Computed values

The reaction Hf* + 4 F* + 2 H(Me2amd)(g) → Hf vacancy + HfF2(Me2amd)2(g) + 2 HF(g) (Me2amd = N,N'-dimethylacetamidinate) at a top Hf atom (originally bonded to 6 F) on HfF4(-111) surface (1.78 nm^2 surface supercell) was studied in r2SCAN+rVV10 (remark: this method missed its lab check on which materials etch), where its overall reaction energy per atom removed equals 3.60 eV. The etch step Br2(g) → Br (on a further Si) + Br (on the site's own Si), with the surface's Si-Si parted, and Si-H formed (the first reaction of Br2 near the Si-H end group's bond of (*Si)(*SiH)2SiH) on Si(110) with a single hydrogen atom chemisorbed on each first-layer silicon atom (supercell cross-section 1.25 nm²) was studied in RPBE//r2SCAN+rVV10 (remark: r2SCAN+rVV10 missed its lab check on barriers; a lower path may exist; another bond may react more easily), where its activation barrier (from the adsorbed state) equals 0.86 eV, its transition-state energy (relative to the separated reactants) equals 0.85 eV and its reverse barrier equals 0.77 eV. Within CCSD(T)//ωB97X-D3(BJ), the gas-phase dissociative electron attachment e⁻ + AlMe2(CH2SiMe3) → AlMe2⁻ + CH2SiMe3 (remark: not checked against measurements) is found to have a thermochemical threshold energy at 0 K of 2.64 eV. The ligand transfer F* + HI → I* + HF, which hands I to a top Al atom (originally bonded to 2 O and 2 F) on amorphous Al2O3 with 7.2 F per nm² (1.11 nm² cell) was studied in rev-vdW-DF2//r2SCAN+rVV10 (remark: not checked against measurements; one patch of a glass that a learned potential made; the surface is metastable, as it has a lower form), where its adsorption energy before reaction (negative if bound) equals -0.52 eV, its reaction energy (from the separated reactants to the separated products) equals 0.38 eV, its reaction energy (from the separated reactants to the adsorbed products, before desorption) equals 0.18 eV and its desorption energy of the gaseous product equals 0.20 eV. Within rev-vdW-DF2//r2SCAN+rVV10, the reaction O-Zr(NMe2)3* + O3 → O-Zr(NMe2)2(NMeCH2-OOOH)* (oxidant's insertion; following O-H* + Zr(NMe2)4 → O-Zr(NMe2)3* + HNMe2; the grafted Zr is bonded to one O and one OH of the surface) on α-cristobalite SiO2(101) with 4.9 single Si-OH groups per nm² (periodic surface cell, 1.63 nm²) (remark: not checked against measurements; a higher saddle may lie on the way; a lower path may exist; a spin crossing wasn't calculated; an electron probably moves on adsorption; its electronic state is in doubt; one determinant describes ozone poorly; other bonds change too; the starting surface has a lower form; the surface has already gained unpaired spins) is found to have an activation barrier (from the adsorbed state) of 0.94 eV. Within LAK on r2SCAN geometries, InAlP2:Ge (P-4m2, [Ge] = 3.4×10²⁰ cm⁻³, 3.12% of Al sites) (ordered-alloy model without spin-orbit coupling, periodic arrangement of neutral dopant atoms, undoped bulk r2SCAN cell dimensions) (remark: not checked against measurements; one dopant per cell can't show mixed charge states) is found to have a number of free carriers per dopant in the host's bands of 0.00. Within HSE06 ΔSCF on r2SCAN+rVV10 geometries, a surface Hf atom (bonded to 6 O, and to F of the adsorbate; 4.0 Å below the adsorbate-free surface's top heavy atom) beside reacted ClF3 (split into ClF2 (on Hf) and F (on Hf)) on amorphous HfO2 with 6.7 F per nm² (coverage 0.84 per nm²) (remark: its lab check passed, but had no case like this; one small patch, and a learned potential made the glass; the surface is metastable, as it has a lower form; its calibration, in a metal, may not carry over; other products may be lower; less sure for a transition metal in a compound) is found to have a core-level Hf 4f7/2 binding energy (from the vacuum level of the adsorbate-free surface, calibrated to one measured line) of 21.88 eV. aqueous [Cr(C6H5O7)(OH)(H2O)2]⁻ (octahedral, quartet, ligand bound by 1 alcohol O and 2 carboxyl O, protonated at carboxyl O; ligand, in any protonation state: citrate) was studied in ωB97M-V/SMD//B3LYP-D4 with 12 explicit outer waters, where its total intrinsic atomic orbital charge on the outer waters equals -0.28 e. Within r2SCAN+rVV10, sphalerite-type GaN with Be and Hf occupying 16.7% and 16.7% of the cation sublattice, respectively (0 GPa, Ga32Be8Hf8N48 quasirandom supercell, single configuration) (remark: not checked against measurements; sensitive to the k-mesh or electronic state) is found to have an energy relative to the wurtzite phase of 22.0 meV per formula unit. Within PBEsol on r2SCAN+rVV10 geometries, Sr5Ti4O13:K,Ta (RP structure, 2 K_Sr and 2 Ta_Ti per 2 f.u.) (most stable configuration found, zero-stress relaxation, SG C2, axes a ≤ b as in the ideal Ruddlesden-Popper cell) (remark: not checked against measurements) is found to have a mean Born effective charge of Sr along a of 2.51 e, a mean Born effective charge of Sr along b of 2.51 e, a mean Born effective charge of Sr along c of 2.53 e, a mean Born effective charge of K along a of 1.11 e, a mean Born effective charge of K along b of 1.11 e and a mean Born effective charge of K along c of 1.58 e. F on N's site next to Mn on Ga's site in wurtzite GaN in P63mc (charge +1, spin 5/2, about Cs symmetry, nucleus: Ga with 4 N at 1.92 to 1.96 Å, 3.08 Å from the atom with the most spin, mean of 2 alike) was studied in PBEsol on HSE06 geometries (remark: the sign means little, as η is near 1), where its quadrupole coupling eQVzz/h of ⁶⁹Ga equals -5.07 MHz. Within DD-r2SCAN, Hf on Mg's site in MgO in Fm-3m (net spin 0 μB at charge +2 and 1 μB at charge +1) (remark: the carrier changes its orbital on the way; from an extrapolated curve; such barriers missed their lab check, and real ones can be far lower) is found to have a classical capture barrier from the configuration-coordinate curves (electron capture at charge +2) of 0.07 eV.